Computed values

Formula; Case; Functional; Remark; Result
amorphous In-Ga-Zn oxide (In:Ga:Zn = 1:1:2); O atom (neighbours Ga at 1.83 Å (which has 4 O), Zn at 1.89 Å (4 O), Zn at 1.95 Å (4 O)), defect-free, quenched sample 1, 1 eV broadening, energy scale calibrated to ZnO's measured peak; r2SCAN with half a core hole; "such values missed their lab check; a learned potential made the glass"; "O K-edge absorption onset at a cross section of 0.25 Mb 532.43 eV; centroid energy of the O K-edge absorption spectrum between 528 and 548 eV 538.96 eV; 1st peak energy in O K-XANES (of 3 peaks) 536.2 eV; absorption peak position E_peak at the O K edge (peak 2 of 3) 537.7 eV; O K-edge XANES peak position (peak 3 of 3) 545.6 eV"
amorphous InGaZnO4 (a-InGaZnO4); "O atom (neighbours Ga at 1.82 Å (which has 4 O), Zn at 1.97 Å (3 O), In at 2.09 Å (5 O); 2.41 Å from the defect) at an O vacancy (charge 0; the missing O was bonded to 1 In, 1 Ga and 1 Zn; nearest metals Zn at 1.7 Å, Ga at 1.7 Å, In at 2.5 Å, Ga at 2.6 Å and In at 2.9 Å), 1 eV broadening applied, energy calibrant: measured ZnO peak"; r2SCAN with a full core hole; "such values missed their lab check; a learned potential made the glass; includes a lasting rearrangement of the glass"; "O K-edge absorption onset at a cross section of 0.25 Mb 532.00 eV; centroid energy of the O K-edge absorption spectrum between 528 and 548 eV 538.53 eV; 1st peak energy in O K-XANES (of 2 peaks) 535.1 eV; absorption peak position E_peak at the O K edge (peak 2 of 2) 544.1 eV"
non-crystalline In–Ga–Zn oxide with [In]:[Ga]:[Zn] = 1:3:2; O atom (neighbours Ga at 1.81 Å (which has 4 O), Zn at 2.01 Å (4 O), In at 2.17 Å (6 O)), non-defective cell, melt-quench realization 1, spectrum broadened by 1 eV, photon energies calibrated using the experimental ZnO peak; LAK with a full core hole on r2SCAN geometries; "such values missed their lab check; a learned potential made the glass"; "O K-edge absorption onset at a cross section of 0.25 Mb 531.27 eV; centroid energy of the O K-edge absorption spectrum between 528 and 548 eV 538.73 eV; 1st peak energy in O K-XANES (of 4 peaks) 532.8 eV; absorption peak position E_peak at the O K edge (peak 2 of 4) 535.9 eV; O K-edge XANES peak position (peak 3 of 4) 540.2 eV; 4th peak energy in O K-XANES (of 4 peaks) 543.1 eV"
amorphous ternary oxide containing indium and zinc in a mole ratio of 1 to 3; "O atom (of a hydroxyl; neighbours Zn at 1.98 Å (which has 4 O), Zn at 2.05 Å (4 O), Zn at 2.21 Å (4 O); H at 0.969 Å; 0.97 Å from the defect) at interstitial H (charge +1; as a hydroxyl; nearest metals Zn at 2.4 Å, Zn at 2.4 Å, Zn at 2.5 Å, Zn at 2.9 Å and Zn at 2.9 Å), 1 eV broadening applied, energy calibrant: measured ZnO peak"; LAK with a full core hole on r2SCAN geometries; "such values missed their lab check; a learned potential made the glass"; "O K-edge absorption onset at a cross section of 0.25 Mb 533.35 eV; centroid energy of the O K-edge absorption spectrum between 528 and 548 eV 539.11 eV; 1st peak energy in O K-XANES (of 2 peaks) 536.0 eV; absorption peak position E_peak at the O K edge (peak 2 of 2) 539.8 eV"
amorphous Ga2O3 (a-Ga2O3); O atom (neighbours Ga at 1.80 Å (which has 4 O), Ga at 1.89 Å (6 O), Ga at 2.14 Å (6 O)), non-defective cell, melt-quench realization 4, spectrum broadened by 1 eV, photon energies calibrated using the experimental ZnO peak; LAK with a full core hole on r2SCAN geometries; "such values missed their lab check; a learned potential made the glass"; "O K-edge absorption onset at a cross section of 0.25 Mb 532.37 eV; centroid energy of the O K-edge absorption spectrum between 528 and 548 eV 538.72 eV; 1st peak energy in O K-XANES (of 2 peaks) 534.6 eV; absorption peak position E_peak at the O K edge (peak 2 of 2) 539.0 eV"
non-crystalline In–Ga–Zn oxide with [In]:[Ga]:[Zn] = 5:1:6; O atom (neighbours Zn at 1.90 Å (which has 4 O), Zn at 1.96 Å (4 O), Zn at 1.98 Å (5 O), Zn at 2.03 Å (4 O)), non-defective cell, melt-quench realization 2, spectrum broadened by 1 eV, photon energies calibrated using the experimental ZnO peak; r2SCAN with half a core hole; "such values missed their lab check; a learned potential made the glass"; "O K-edge absorption onset at a cross section of 0.25 Mb 531.72 eV; centroid energy of the O K-edge absorption spectrum between 528 and 548 eV 539.05 eV; 1st peak energy in O K-XANES (of 3 peaks) 534.7 eV; absorption peak position E_peak at the O K edge (peak 2 of 3) 536.8 eV; O K-edge XANES peak position (peak 3 of 3) 546.5 eV"
amorphous ternary oxide containing indium and zinc in a mole ratio of 1 to 1; "O atom (neighbours Zn at 2.01 Å (which has 4 O), In at 2.07 Å (4 O), In at 2.20 Å (6 O); 2.69 Å from the defect) at an O vacancy (charge +2; the missing O was bonded to 2 In and 2 Zn; nearest metals Zn at 2.1 Å, In at 2.3 Å, In at 2.5 Å, Zn at 3.0 Å and Zn at 3.1 Å), 1 eV broadening applied, energy calibrant: measured ZnO peak"; r2SCAN with half a core hole; "such values missed their lab check; a learned potential made the glass"; "O K-edge absorption onset at a cross section of 0.25 Mb 530.94 eV; centroid energy of the O K-edge absorption spectrum between 528 and 548 eV 538.10 eV; 1st peak energy in O K-XANES (of 3 peaks) 533.6 eV; absorption peak position E_peak at the O K edge (peak 2 of 3) 537.8 eV; O K-edge XANES peak position (peak 3 of 3) 542.7 eV"
non-crystalline In–Ga–Zn oxide with [In]:[Ga]:[Zn] = 10:1:1; O atom (neighbours In at 2.11 Å (which has 5 O), In at 2.25 Å (6 O), In at 2.25 Å (5 O), In at 2.30 Å (5 O)), non-defective cell, melt-quench realization 4, spectrum broadened by 1 eV, photon energies calibrated using the experimental ZnO peak; r2SCAN with a full core hole; "such values missed their lab check; a learned potential made the glass"; "O K-edge absorption onset at a cross section of 0.25 Mb 531.34 eV; centroid energy of the O K-edge absorption spectrum between 528 and 548 eV 538.02 eV; 1st peak energy in O K-XANES (of 3 peaks) 533.0 eV; absorption peak position E_peak at the O K edge (peak 2 of 3) 537.9 eV; O K-edge XANES peak position (peak 3 of 3) 540.2 eV"
non-crystalline In–Ga–Zn oxide with [In]:[Ga]:[Zn] = 5:1:3; O atom (neighbours Ga at 1.80 Å (which has 4 O), In at 2.15 Å (6 O), In at 2.19 Å (6 O)), non-defective cell, melt-quench realization 1, spectrum broadened by 1 eV, photon energies calibrated using the experimental ZnO peak; LAK with a full core hole on r2SCAN geometries; "such values missed their lab check; a learned potential made the glass"; "O K-edge absorption onset at a cross section of 0.25 Mb 532.11 eV; centroid energy of the O K-edge absorption spectrum between 528 and 548 eV 538.16 eV; 1st peak energy in O K-XANES (of 2 peaks) 534.1 eV; absorption peak position E_peak at the O K edge (peak 2 of 2) 537.3 eV"
non-crystalline In–Ga–Zn oxide with [In]:[Ga]:[Zn] = 3:1:1; hydroxyl's O at interstitial H (charge +1); r2SCAN with half a core hole; "such values missed their lab check; a learned potential made the glass; some sites include a lasting rearrangement of the glass"; "mean O K-edge absorption onset over 16 sites (cross-section threshold 0.25 Mb, 1 eV broadening, calibrated to the measured ZnO peak) 533.28 eV; min E_onset of the O K edge (16 sites, σ_abs = 0.25 Mb, broadening 1 eV, aligned to exp. ZnO peak) 532.70 eV; oxygen K-edge X-ray absorption threshold, highest of 16 sites, taken where the cross section reaches 0.25 Mb with 1 eV broadening and calibration against the measured peak of ZnO 534.10 eV; standard deviation (1σ) of the O K-edge absorption onset over 16 sites 0.42 eV; O K-edge NEXAFS centroid position (528 to 548 eV, broadened by 1 eV, energy axis calibrated on the experimental ZnO peak, mean of 16 absorbing sites) 539.85 eV; min E_centroid across 16 sites for O K-edge XAS (528–548 eV, 1 eV broadening, calibrated on the measured ZnO peak) 539.45 eV"
non-crystalline In–Ga–Zn oxide with [In]:[Ga]:[Zn] = 2:1:2; O atom (neighbours In at 2.12 Å (which has 5 O), In at 2.16 Å (6 O), In at 2.21 Å (6 O), In at 2.25 Å (7 O)), non-defective cell, melt-quench realization 1, spectrum broadened by 1 eV, photon energies calibrated using the experimental ZnO peak; r2SCAN with half a core hole; "such values missed their lab check; a learned potential made the glass"; "O K-edge absorption onset at a cross section of 0.25 Mb 531.60 eV; centroid energy of the O K-edge absorption spectrum between 528 and 548 eV 538.63 eV; 1st peak energy in O K-XANES (of 3 peaks) 533.6 eV; absorption peak position E_peak at the O K edge (peak 2 of 3) 539.0 eV; O K-edge XANES peak position (peak 3 of 3) 546.8 eV"
amorphous In-Ga-Zn oxide (In:Ga:Zn = 1:2:1); mean spectrum of 8 random O atoms, defect-free, quenched sample 3, 1 eV broadening, energy scale calibrated to ZnO's measured peak; LAK with a full core hole on r2SCAN geometries; "such values missed their lab check; a learned potential made the glass"; "O K-edge absorption onset at a cross section of 0.25 Mb 532.18 eV; centroid energy of the O K-edge absorption spectrum between 528 and 548 eV 538.67 eV; 1st peak energy in O K-XANES (of 2 peaks) 534.3 eV; absorption peak position E_peak at the O K edge (peak 2 of 2) 538.0 eV"
non-crystalline In–Ga–Zn oxide with [In]:[Ga]:[Zn] = 3:1:2; "O atom (neighbours Zn at 1.83 Å (which has 3 O), In at 2.09 Å (5 O), In at 2.11 Å (6 O); 2.98 Å from the defect) at an O vacancy (charge +2; the missing O was bonded to 2 In and 2 Zn; nearest metals Zn at 1.9 Å, In at 2.2 Å, In at 2.3 Å, Zn at 2.5 Å and In at 3.6 Å), 1 eV broadening applied, energy calibrant: measured ZnO peak"; r2SCAN with a full core hole; "such values missed their lab check; a learned potential made the glass"; "O K-edge absorption onset at a cross section of 0.25 Mb 531.77 eV; centroid energy of the O K-edge absorption spectrum between 528 and 548 eV 538.52 eV; 1st peak energy in O K-XANES (of 5 peaks) 533.5 eV; absorption peak position E_peak at the O K edge (peak 2 of 5) 537.8 eV; O K-edge XANES peak position (peak 3 of 5) 539.9 eV; 4th peak energy in O K-XANES (of 5 peaks) 542.8 eV"
non-crystalline In–Ga–Zn oxide with [In]:[Ga]:[Zn] = 1:1:4; O atom (neighbours Zn at 1.92 Å (which has 4 O), Zn at 1.96 Å (4 O), Zn at 1.97 Å (4 O), Zn at 2.03 Å (4 O)), non-defective cell, melt-quench realization 4, spectrum broadened by 1 eV, photon energies calibrated using the experimental ZnO peak; r2SCAN with half a core hole; "such values missed their lab check; a learned potential made the glass"; "O K-edge absorption onset at a cross section of 0.25 Mb 532.30 eV; centroid energy of the O K-edge absorption spectrum between 528 and 548 eV 539.05 eV; photon energy at the only peak of the oxygen K-edge X-ray absorption spectrum 537.0 eV"
amorphous ternary oxide containing indium and gallium in a mole ratio of 1 to 1; "O atom (neighbours Ga at 1.84 Å (which has 4 O), Ga at 2.01 Å (5 O), In at 2.08 Å (6 O); 2.77 Å from the defect) at an O vacancy (charge +2; the missing O was bonded to 2 In and 1 Ga; nearest metals In at 2.1 Å, In at 2.4 Å, Ga at 2.6 Å, Ga at 3.6 Å and In at 3.7 Å), 1 eV broadening applied, energy calibrant: measured ZnO peak"; r2SCAN with half a core hole; "such values missed their lab check; a learned potential made the glass; includes a lasting rearrangement of the glass"; "O K-edge absorption onset at a cross section of 0.25 Mb 531.87 eV; centroid energy of the O K-edge absorption spectrum between 528 and 548 eV 539.23 eV; 1st peak energy in O K-XANES (of 3 peaks) 534.5 eV; absorption peak position E_peak at the O K edge (peak 2 of 3) 538.5 eV; O K-edge XANES peak position (peak 3 of 3) 546.2 eV"
amorphous In-Ga oxide (In:Ga = 3:1); "O atom (neighbours Ga at 1.88 Å (which has 4 O), Ga at 1.91 Å (4 O), In at 2.19 Å (5 O), In at 2.55 Å (6 O); 2.25 Å from the defect) at an O vacancy (charge +2; the missing O was bonded to 4 In and 1 Ga; nearest metals Ga at 2.2 Å, In at 2.2 Å, In at 2.4 Å, In at 2.5 Å and In at 2.6 Å), 1 eV broadening, energy scale calibrated to ZnO's measured peak"; LAK with a full core hole on r2SCAN geometries; "such values missed their lab check; a learned potential made the glass; includes a lasting rearrangement of the glass"; "O K-edge absorption onset at a cross section of 0.25 Mb 532.39 eV; centroid energy of the O K-edge absorption spectrum between 528 and 548 eV 538.48 eV; 1st peak energy in O K-XANES (of 3 peaks) 534.1 eV; absorption peak position E_peak at the O K edge (peak 2 of 3) 538.8 eV; O K-edge XANES peak position (peak 3 of 3) 540.2 eV"